First-principles data

## Pt(111) on NaTaO3(010) (orthorhombic perovskite structure)
r2SCAN+rVV10 results
spacing: 2.26 Å

## Ru (0001) in contact with ZnTiO3 (0001)
r2SCAN+rVV10 results
spacing: 1.98 Å